First-principles data

| Formula | Symmetry | Case | Theory | Remark | Result |
|---|---|---|---|---|---|
| Co2Ag2Cu3 | R3m | - | r²SCAN | - | formation enthalpy 0.23 eV/atom |
| In3Sc2N5 | C2/m | - | PBEsol | - | cell volume per atom 12.0 Å^3/atom |
| TaNb10 | C2/m | at 5 GPa | PBEsol | - | DOS near E_F (about ±0.4 eV) 1.345 states/eV per atom |
| Sc2Mn4SiGeC2 | Amm2 | +4.5% shear strain between [100] and [001] | CHGNet 0.3.0 (machine-learned potential) | doubtful: it relaxed to a cell whose proportions differ from the given one's by over 8% | elastic strain energy 2.834 meV per atom; shear stress τ 1.659 GPa |